manganese tin oxide MnSnO3 (R3c, No. 161), (0001) in-plane biaxial strain of -1.5% by PET-OMat-S (machine-learned potential) -> strain energy 5.114 meV atom⁻¹, mean in-plane stress (negative in compression) -4.451 GPa
calcium zirconium tin carbide Ca3Zr3Sn2C2 (P-4m2, No. 115), (100) in-plane biaxial strain of -1% by SCAN -> calculated E_gap 0.00 eV
magnesium titanium nitride Mg4TiN4 (P-43m, No. 215), constrained to the Mg4ZrN4 lattice by GGA-PBE -> lowest ω_opt(Γ) (< 0 if imaginary) 159.8 cm-1, ε∞ (isotropic average) 6.610, directionally averaged long-wavelength refractive index 2.571, birefringence (ne − no) 0.000
tin carbide SnC (P6_3mc, No. 186) by GW (G0W0 from PBE) -> calculated E_gap 1.36 eV
TiMg4SiO8 (F-43m, No. 216) by PBE0+D3(BJ)-ATM -> calculated Eg^dir 7.310 eV
scandium gallium nitride ScGaN2 (C2, No. 5) by PET-OMAD-S (machine-learned potential) -> formation energy from the elements -1.09 eV/atom
intermetallic MnCo6Pt (P4/mmm, No. 123), (100) in-plane biaxial strain of +1.5% by r²SCAN (remark: doubtful: the average over energy may be far from the value at the Fermi level itself, and can even change the other way) -> electronic density of states near the Fermi level (within about 0.2 eV) 0.823 states/eV per atom, spin polarisation in the vicinity of the Fermi level -63.79 %
niobium zirconium tin oxide NbZr2SnO8 (Amm2, No. 38) by GGA-PBEsol -> crystal density 6.389 g/cm3, ⟨dNN⟩ 2.046 Å, cell parameter a 3.582 Å, cell parameter along the b axis 7.232 Å, unit cell dimension c 10.47 Å, mean distance between the niobium site and the 4 closest atoms 1.974 Å